Computed values

## S7SeSn3Ti (P3m1)
PBE+D3(BJ) results
a: 3.617 Å
cell length c: 23.33 Å